First-principles data

| compound | space group | system | method | RMS displacement of Li along one axis at 298 K (r2SCAN) [Å] |
|---|---|---|---|---|
| monoclinic Li2SnO3 | C2/c | element: Li | r2SCAN, harmonic | 0.155 |